First-principles data

Formula	System	Functional	Remark	Quadrupole coupling C_Q of ⁷¹Ga [MHz]	Field-gradient asymmetry η
non-crystalline In-Ga oxide of metal composition In:Ga = 1:2	Ga atom (bonded to 4 O at 1.83 to 1.88 Å) (the lower in coupling of 2 such), pristine structure from quench run 3	r2SCAN meta-GGA	such values missed their lab check; a learned potential made the glass	-10.9	0.57